Formula  Space group  System  Functional  Remark  Result
Ba$_2$HfSe$_4$  P2$_1$/m  neutral hafnium-site vacancy, vs. pure elements, 28 atoms/cell  PET-OMat-S (machine-learned potential)  -  formation energy 5.29 eV
HgBiAs  P3m1  (11-20) surface, 6.1 Å film  DFT (r2SCAN)  -  electron affinity 3.85 eV
MgZn5GeO8  Immm  -  DFT-PBEsol  -  density 5.982 g/cm³; mean distance to the nearest neighbour 2.024 Å; lattice constant a 6.007 Å; lattice constant b 6.008 Å; lattice constant c 8.488 Å; mean distance from Mg to its 6 nearest neighbours 2.116 Å
HfMoAs  P$\bar{6}$2m  (10$\bar{1}$0) face, slab thickness = 6.1 Å  WC  doubtful: it includes the strain energy of another functional's geometry  surface energy 2.26 J/m²